Computed values

compound, case, functional, surface energy [J/m²]
CuAl2-type NiTa2, "(100)-oriented surface, slab thickness = 12.3 Å", PBEsol, 3.07